At the r²SCAN+rVV10 level, the band of the twist of GeH2 bonded to two Ge (one mode per cell) at the reacting site after the step Ge2H6(g) → Ge2H5* + H* (at the two atoms of one dimer (bare Si and bare Ge)) on Si (001) (2×1 phase, H-capped elsewhere) (in-plane cell area of 2.4 nm²) (remark: not checked against measurements; the product may have lower forms) shows a per-cell infrared absorption intensity for light polarized normal to the surface of 11 km/mol.
At the GGA-PBEsol level, the band of the O-H stretch of weakly hydrogen-bonded OH bonded to Si (the 3rd highest in wavenumber of 3 such; one mode per cell) at the reacting site after the step Hf-O-H* + HfCl4 → Hf-O-HfCl3* + HCl (earlier: HfCl4 binds at O-H and loses Cl as HCl, then H2O replaces the grafted group's Cl with OH, releasing HCl (three times)) on (101)-oriented alpha-cristobalite SiO2 with 4.9 Q3 Si-OH surface sites per nm² (in-plane cell area of 1.6 nm²) (remark: not checked against measurements; the product may have lower forms; rough, from few k-points) shows a per-cell infrared absorption intensity summed over x and y in the surface plane of 290 km/mol.